First-principles data

Crystal, System, Functional, Remark, Result
an extra O atom in amorphous Ru72B28, "in one cell, at the highest saddle of the easiest endless path, with nearby atoms Ru 1.94, Ru 1.95, Ru 2.00, Ru 2.46 Å away", r2SCAN, a learned potential made the glass, Bader charge of O -0.96 e; rough partial volume of O 11.7 Å³; largest displacement of a host atom (one of B) 1.02 Å
interstitial O near the interface of amorphous HfO2 on amorphous In3GaZn2O8, "0.4 Å into the amorphous In3GaZn2O8 from interface 1, bonded to 1 Hf + 1 O + 2 Zn at charge 0, bonded to 2 In + 2 Zn at charge -2, Fermi level at the VBM of amorphous In3GaZn2O8, against O2 molecules", HSE06, one site in one model; not converged with the cell's size; not checked against measurements, formation energy (charge -1) 3.01 eV; formation energy (charge -2) 4.02 eV